| Crystal | Symmetry | System | Functional | Remark | Result |
|---|---|---|---|---|---|
| orthorhombic ordered W0.5Mo0.5 | No. 38 | Mo_{W}[0] defect (site 3 of 3), 36-atom supercell | DFT-r2SCAN | - | DOS within ~0.4 eV of EF 0.549 states/eV per atom |
| trigonal TaNb2SiC4 | No. 156 | N_{C} defect (next to 3 Nb and 1 Si), 1 in every 16 substituted | DFT-r2SCAN | - | DOS within ~0.4 eV of EF 0.402 states/eV per atom |
| TiIrGa5 | P4/mmm | - | DFT-r2SCAN | - | DOS within ~0.4 eV of EF 0.425 states/eV per atom |
| monoclinic Zr2Ti3V3N4 | No. 6 | C_{N} defect (next to 2 Ti and 4 V), 1 in every 8 substituted | DFT-HSE06 | - | DOS within ~0.4 eV of EF 0.384 states/eV per atom |
| NiAs-type TiSe | - | Pd_{Ti} defect, 1 in every 18 substituted | r2SCAN-L | - | DOS within ~0.4 eV of EF 0.783 states/eV per atom |
| trigonal ordered PtS0.25Se1.75 | No. 156 | v_{Se}[0] defect (site 4 of 7), 36-atom supercell | HSE06+D3(BJ) | - | DOS within ~0.4 eV of EF 0.153 states/eV per atom |
| monoclinic Pt2Cu3Al4 | No. 10 | B_{i}[0] defect, 36-atom supercell | SG4 | - | DOS within ~0.4 eV of EF 0.357 states/eV per atom |
| orthorhombic VAu6Cu | No. 47 | - | DFT-HSE06 | - | DOS within ~0.4 eV of EF 0.332 states/eV per atom; largest atomic spin magnetic moment 2.610 μ_B |
| cubic TiVFeCo | No. 216 | - | DFT-r2SCAN | doubtful | DOS within ~0.4 eV of EF 0.784 states/eV per atom; spin polarisation in the vicinity of the Fermi level 52.88 %; largest atomic spin magnetic moment 1.622 μ_B |
| cubic Mg4Bi3 | No. 220 | v_{Mg}[0] defect, 28-atom supercell | DFT-r2SCAN | - | DOS within ~0.4 eV of EF 0.541 states/eV per atom |
| tetragonal Ba2ZrFeO6 | No. 139 | N_{i}[0] defect, 30-atom supercell | DFT-r2SCAN | - | DOS within ~0.4 eV of EF 0.122 states/eV per atom; spin polarisation in the vicinity of the Fermi level 71.73 %; net spin magnetization integrated over the cell 13 μ_B; largest atomic spin magnetic moment 3.841 μ_B |
| tetragonal Mg4NbPd5 | No. 123 | v_{Pd}[0] defect (site 2 of 3), 40-atom supercell | LAK | - | DOS within ~0.4 eV of EF 0.403 states/eV per atom |
| tetragonal Pt4Ni8Al11Ga | No. 139 | - | WC | - | DOS within ~0.4 eV of EF 0.405 states/eV per atom |
| tetragonal Ir3Si | No. 140 | Rh_{Ir} defect (13-fold site), doped with 4.17% rhodium | DFT (LDA) | - | DOS within ~0.4 eV of EF 0.624 states/eV per atom |
| tetragonal La4Pt | No. 87 | Zn_{Pt} defect, 1 in every 5 substituted | DFT-HSE06 | - | DOS within ~0.4 eV of EF 1.054 states/eV per atom |
| rhombohedral Mg2Pt3Ga2 | No. 166 | Al_{Ga} defect, 1 in every 14 substituted | r2SCAN+D3(BJ) | - | DOS within ~0.4 eV of EF 0.221 states/eV per atom |
| Y2Ni4CuP3 | P-4m2 | - | DFT-HSE06 | - | DOS within ~0.4 eV of EF 0.321 states/eV per atom |
| trigonal Ni3CuAl6 | No. 156 | - | r2SCAN+rVV10 | - | DOS within ~0.4 eV of EF 0.215 states/eV per atom |
| monoclinic Pd2NiAu3Sn6 | No. 12 | - | DFT-PBEsol | - | DOS within ~0.4 eV of EF 0.400 states/eV per atom; G_VRH 31.25 GPa; Young's modulus (Voigt–Reuss–Hill average) 85.48 GPa; νH 0.368; polycrystalline longitudinal sound velocity 3.734 km/s; S-wave velocity of the polycrystalline material 1.708 km/s |
| IrRh3 | I4/mmm | Au substituting for Rh (site 1 of 2), 1 in 24 | DFT-HSE06 | - | DOS within ~0.4 eV of EF 0.829 states/eV per atom |
| tetragonal La5Pd2Au | No. 140 | Au_{La}[0] defect (14-fold site), 32-atom supercell | DFT (LDA) | - | DOS within ~0.4 eV of EF 1.164 states/eV per atom |
| trigonal Rb2TcF6 | No. 164 | v_{F}[0] defect, 27-atom supercell | HSE12s | doubtful: the average over energy may be far from the value at the Fermi level itself, and can even change the other way | DOS within ~0.4 eV of EF 0.381 states/eV per atom |
| tetragonal MgScIr4Ga2 | No. 123 | - | r2SCAN+SOC | - | DOS within ~0.4 eV of EF 0.200 states/eV per atom |
| rhombohedral Sc4Pd2CuGa | No. 166 | Ge_{Ga} defect, 1 in every 4 substituted | DFT-r2SCAN | - | DOS within ~0.4 eV of EF 0.628 states/eV per atom |